Computed values

[DD-RSH-CAM] Ca4Al6O13 [I-43m], In substituting for Ca, 1 in 8: computed gap between filled and empty levels = 3.065 eV, net spin moment of the cell = 1 μB, largest spin moment on one atom = 0.348 μB
[DSH] Ba5P4 [Cmce], Si substituting for P (next to 1 P), 1 in 16: computed gap between filled and empty levels = 0.794 eV, net spin moment of the cell = 1 μB, largest spin moment on one atom = 0.173 μB